aqueous oxidation of the Si-Si bond of Si(BH3⁻)(SiH3)(OH)-SiH3 (a cluster model of silicon with boron) by HO2⁻, multistep oxidation in 1 M etchant with 3 extra explicit solvent waters by DLPNO-CCSD(T)/CBS//B3LYP-D4 plus ωB97M-V/SMD solvation (remark: this method missed its lab check; the change with temperature is unreliable; continuum solvation is poor at so high a charge) → log10 of the reaction rate per bond in 1/s from the Eyring equation at 80 °C with 1 M etchant 3.4
a-SiO2 functionalized with OH at 4.1 groups/nm², surface Si atom (bonded to H and 3 O; 3.5 Å below the adsorbate-free surface's top heavy atom) beside reacted BH3 (split into BH2 (on O) and H (on Si)), adsorbate coverage of 0.69 per nm² by PBEsol ΔSCF on r2SCAN+rVV10 geometries (remark: its lab check passed, but had no case like this; one small patch, and a learned potential made the glass; the surface is metastable, as it has a lower form; other products may be lower) → Si 2p3/2 core-electron binding energy (CEBE) from the adsorbate-free substrate's vacuum level on a scale anchored to one measured line 108.16 eV, ΔBE(Si 2p3/2) vs. the substrate peak -0.43 eV
a-InGaZnO4 model prepared by cooling at 3 K/ps, O atom (bonded to 1 In, 1 Ga and 1 Zn at 1.84 to 2.17 Å), quenched sample no. 8, free of defects by HSE06 on r2SCAN geometries (remark: such values missed their lab check; a learned potential made the glass) → oxygen-17 quadrupolar coupling C_Q -3.79 MHz
NbAs (niobium arsenide) [#109], unsupported 1.77-nm-thick nanosheet with (001) faces, made, 12 atomic layers thick, inequivalent surfaces, Nb-terminated top covered by an ordered fluorine overlayer at 8.3 atoms nm⁻², T = 300 K, current ∥ the less conductive in-plane ⟨100⟩ axis by PBEsol on rescaled r2SCAN geometries (remark: not checked against measurements) → conductance per unit width in the ballistic limit 4.56 G₀/nm, specific ballistic conductance G_b/A 0.202 ×10¹⁵ S/m², (G_bal/A)/(G_bal/A)_bulk 3.71, σ/σ_bulk (same constant τ) 2.35, G_bal/G_bal,clean along the same crystal direction 0.613
(22-45) twin boundary in WC-type TaN by DFT-r2SCAN (remark: not checked against measurements) → energy per unit area to cleave the defect-free crystal along the boundary planes 6.74 J/m^2
reaction Ni(Me-amd)2* → Ni(CH3NC(CH2)NCH3)(Me-amd)* + H* on Si-terminated NiSi2(111), Me-amd: N,N'-dimethylacetamidinate by optB88-vdW//rev-vdW-DF2 (remark: this method puts whole depositions too far uphill) → reaction energy at infinite separation of the adsorbed species 0.14 eV
bare β-Si3N4(0001), S atom (in SH; bonded to H, and to Si of the surface; donating an H bond to N) of reacted H2S (split into SH (on Si) and H (on N)), coverage 0.67 per nm² by r2SCAN ΔSCF on r2SCAN+rVV10 geometries (remark: not checked against measurements; the surface is metastable, as it has a lower form; other products may be lower) → S 2p3/2 binding energy shift relative to S bonded to 2 H in gas-phase H2S -2.87 eV, S 2p3/2 binding-energy shift excluding final-state relaxation, relative to S coordinated to 2 H in gaseous H2S -0.56 eV, final-state contribution to the S 2p3/2 core-level shift relative to S bonded to 2 H in gas-phase H2S -2.31 eV
the gas-phase dissociative ionization e⁻ + TiCl3I → TiCl2I⁺ + Cl + 2 e⁻ by CCSD(T)//ωB97X-D3(BJ) (remark: not checked against measurements; some of this molecule's thresholds have a large triples correction) → thermodynamic energy threshold E_thr at 0 K 12.52 eV
gas-phase dissociation InMe(NH3)⁻ (in loosely held pieces) → In(NH3) + CH3⁻ by ωB97M-V//ωB97X-D3(BJ) (remark: not checked against measurements; the ion is at best metastable; a dipole-bound anion wouldn't show in this basis) → dissociation energy D_0 2.16 eV
Cu [#225], bound vacancy–fluorine pair by PBEsol on rescaled r2SCAN geometries (remark: not checked against measurements; it has a very soft mode at the vacancy, so its vibrations are rough) → log10 of the vacancy concentration per host atom required to trap 50% of the F at 100 °C -32.6, log10 of the vacancy concentration per host atom required to trap 50% of the F at 400 °C -19.0, log10 of the vacancy concentration per host atom required to trap 50% of the F at 800 °C -12.7
HBr/Mo(111) by RPBE//rev-vdW-DF2 (remark: the same calculation in rev-vdW-DF2 missed its lab check) → binding energy to the surface (negative if bound) -0.05 eV
amorphous HfO2 with 6.7 OH per nm², reaction O-H* + HfI4 → O-HfI3* + HI at a full inhibitor layer of acetylacetone (enol) (bound by Hacac + OH* → C5H7O2* + H2O; 3.3 per nm²), less one molecule per cell,, 1.19 nm² cell by HSE06-D3(BJ)//r2SCAN+rVV10 (remark: not checked against measurements; one patch of a glass that a learned potential made) → ΔE, separated reactants → adsorbed products -2.19 eV
CH2NC(CH3)NCH adsorbed on Al/Co-terminated CoAl(110) by rev-vdW-DF2 → net Bader charge of the adsorbate -1.53 e, ΔΦ (after minus before adsorption) at one adsorbate per 0.91 nm² -1.05 eV, maximum harmonic vibrational wavenumber of the adsorbate 3040 cm-1
Cd-doped wurtzite ZnO with Cd on 8.33% of cation sites, fully relaxed, single Zn44Cd4O48 SQS, single domain by DFT-PBEsol (remark: the same calculation in r2SCAN+rVV10 missed its lab check; the gap is narrow, which makes responses unsure) → piezoelectric charge constant d33 13.3 pm/V, piezoelectric charge constant d31 -6.6 pm/V, piezoelectric charge constant d15 -14.9 pm/V, piezoelectric strain coefficient d33,f of a laterally clamped film, along c 6.27 pm/V
bixbyite In2O3, vacant In site, on In bonded to 6 O at 2.19 Å on average, magnetization 3 μB per cell at charge +2 and 2 μB per cell at charge +1 by DFT-r2SCAN (remark: the same atoms are lower as another defect; the spin is unsure; one charge would lose its carrier to a band; such values missed their lab check) → effective vibrational energy ħΩ of the charge +2 state along the +2/+1 configuration coordinate 19 meV, E(q = +1, R_eq of q = +2) − E(q = +1, R_eq of q = +1) 0.50 eV, Huang–Rhys S of the final charge state +1 after a vertical transition at the geometry of charge state +2 14, effective vibrational energy ħΩ of the charge +1 state along the +2/+1 configuration coordinate 24 meV, emission bandwidth at 0 K for electron capture by a center of charge +2 0.37 eV
otherwise H-terminated Si(001)-(2×1) with rebonded SB steps, reaction Si2Cl6(g) → Si2Cl5* + Cl* (dissociative adsorption) at two neighbouring rebonded atoms at a step's foot (bare Si and bare Si), surface cell area 4.73 nm² by RPBE//r2SCAN+rVV10 (remark: not checked against measurements) → adsorption energy of the reactant before it reacts (negative values mean binding) 0.12 eV, E(product) − E(separated reactants) -1.63 eV